Calculated properties

According to HISS, the Cr$_{\mathrm{Al}}$ defect in wurtzite AlN (μ$_{tot}$(q = 0) = 3 μB, μ$_{tot}$(q = -1) = 4 μB) has a generalized coordinate change ΔQ, charge states 0/-1 of 1.07 amu^½ Å and a peak atomic displacement for the 0/-1 charge-state pair of 0.14 Å.
According to HSE, an O vacancy near the interface of SiO2 on Si0.75Ge0.25(110) strained to Si (3.4 Å into the amorphous SiO2 from interface 2, at a site bonded to 2 Si) (remark: one site in one model; one charge is only metastable; the carrier is trapped on other atoms nearby; its rebonding leaves an atom further out short of a bond; this method missed its lab check; includes rebonding) has an offset ΔQ of the potential energy minima in the configuration coordinate diagram, +1/0 of 14.6 amu^½ Å.
At the DD-r2SCAN level, the (In$_{\mathrm{Ge}}$ + V$_{\mathrm{Ge}}$) complex in α-Ge (μ$_{tot}$(q = -2) = 1 μB, μ$_{tot}$(q = -3) = 0 μB) (remark: it has rearranged away from the named sites; depends on the cell's size) shows a generalized coordinate change ΔQ, charge states -2/-3 of 0.72 amu^½ Å and a peak atomic displacement for the -2/-3 charge-state pair of 0.02 Å.
At the HSE level, interstitial H near the interface of SiO2 on Si(001) (0.4 Å into the amorphous SiO2 from interface 1, bonded to 1 O at charge +1, bonded to 1 Si at charge -1) (remark: one site in one model; this method missed its lab check; includes rebonding) shows an offset ΔQ of the potential energy minima in the configuration coordinate diagram, +1/-1 of 7.5 amu^½ Å.
According to DD-r2SCAN, the Mo$_{\mathrm{Ti}}$ defect in rutile (TiO$_{2}$) (total spin moment of 2 μB in the 0 charge state and 3 μB in the -1 charge state, with a metastable structure in the 0 charge state) (remark: depends on the cell's size) has a generalized coordinate change ΔQ, charge states 0/-1 of 1.83 amu^½ Å and a peak atomic displacement for the 0/-1 charge-state pair of 0.09 Å.
At the HSE06+D3(BJ) level, interstitial H near the interface of amorphous HfO2 on monolayer WSe2 (0.3 Å into the monolayer WSe2 from interface 1, bonded to 1 O at charge +1, bonded to 1 Hf at charge -1) (remark: one site in one model; this method missed its lab check; includes rebonding) shows an offset ΔQ of the potential energy minima in the configuration coordinate diagram, +1/-1 of 10.0 amu^½ Å.
At the r²SCAN level, a vacancy of Ga next to interstitial F in wurtzite GaN (P63mc) (net spin 1 μB at charge -1 and 0 μB at charge -2) (remark: the spin is unsure) shows a generalized coordinate change ΔQ, charge states -1/-2 of 1.73 amu^½ Å and a peak atomic displacement for the -1/-2 charge-state pair of 0.22 Å.
At the HSE level, the (Y$_{\mathrm{Al}}$ + V$_{\mathrm{O}}$) complex in alpha-Al$_{2}$O$_{3}$ (μ$_{tot}$(q = +1) = 1 μB, μ$_{tot}$(q = 0) = 0 μB) shows a generalized coordinate change ΔQ, charge states +1/0 of 1.61 amu^½ Å and a peak atomic displacement for the +1/0 charge-state pair of 0.18 Å.
At the DD-r2SCAN level, the Rh$_{\mathrm{Ge}}$ defect in argutite (GeO$_{2}$) (μ$_{tot}$(q = +1) = 2 μB, μ$_{tot}$(q = 0) = 1 μB) shows a generalized coordinate change ΔQ, charge states +1/0 of 0.89 amu^½ Å and a peak atomic displacement for the +1/0 charge-state pair of 0.04 Å.
At the HSE level, an O atom in an interstitial position near the boundary between monoclinic HfO$_{2}$(001) and amorphous SiO$_{2}$ (in monoclinic HfO$_{2}$, 0.1 Å from interface 1, bonded to 1 O in the +2 charge state and to 2 Si in the -2 charge state) (remark: one site in one model; a metastable level; includes a wider rearrangement of the stack; the defect moves or rebonds away from this site; not converged with the cell's size; its depth differs with its charge; this method missed its lab check; includes rebonding) shows an offset ΔQ of the potential energy minima in the configuration coordinate diagram, 0/-1 of 24.0 amu^½ Å.
At the DD-r2SCAN level, the V$_{\mathrm{Se}}$ defect in cubic ZnSe (μ$_{tot}$(q = +1) = 1 μB, μ$_{tot}$(q = 0) = 0 μB) (remark: one charge is never the lowest (negative U)) shows a generalized coordinate change ΔQ, charge states +1/0 of 12.81 amu^½ Å and a peak atomic displacement for the +1/0 charge-state pair of 0.95 Å.
At the DD-r2SCAN level, the (Si$_{\mathrm{Hf}}$ + V$_{\mathrm{O}}$) complex in hafnium zirconium oxide (HfZrO$_{4}$) (#7) (O site, 2 Hf + 1 Zr neighbours at a mean 2.11 Å, net moment 0 μB at charge +2 and 1 μB at charge +1) (remark: one charge is never the lowest (negative U)) shows a generalized coordinate change ΔQ, charge states +2/+1 of 3.68 amu^½ Å and a peak atomic displacement for the +2/+1 charge-state pair of 0.27 Å.